r²SCAN+rVV10 gives a random solid solution of Zn₀.₂₅Cd₀.₇₅S in No. 186 a ΔEf of -0.82 eV/atom.